1. α-Al2O3, defect pair of a N-on-O substitution and a Ga-on-Al substitution, charge -1, atom: Al with 1 N at 1.82 Å and 5 O at 1.87 to 2.02 Å, 1.8 Å from the defect: DFT-r2SCAN Bader charge of Al (ground state) 2.50 e, change in the Bader charge of Al (from the perfect crystal) -0.02 e